Simulation summary

a-InGaO (In:Ga = 1:2), O atom (of a hydroxyl; neighbours Ga at 1.87 Å (which has 4 O), Ga at 1.88 Å (4 O); H at 1.089 Å; 1.09 Å from the defect) at interstitial H (charge -1; as a hydroxyl; nearest metals Ga at 2.4 Å, Ga at 2.4 Å, Ga at 2.5 Å, Ga at 2.7 Å and In at 2.9 Å) by HSE06 ΔSCF on r2SCAN geometries (remark: a learned potential made the glass; metals trap two of the electrons, and in HSE06 such forms are almost never as stable as charge +1; includes a lasting rearrangement of the glass; without the cell's charged background, about 0.2 eV higher per unit of positive charge) → core-level O 1s binding-energy shift (relative to its element's mean in the defect-free film) 1.51 eV
monoclinic HfO2 in P21/c, In on Hf's site next to In on Hf's site, charge 0, atom: O with 1 O at 1.50 Å, 1 In at 2.16 Å and 1 Hf at 2.22 Å, 2.2 Å from the defect by HSE06 ΔSCF on r2SCAN geometries (remark: such values missed their lab check) → core-level O 1s binding-energy shift (relative to the same site in the perfect crystal) 2.53 eV, core-level O 1s binding-energy shift (relative to the mean over O's sites in the perfect crystal) 2.27 eV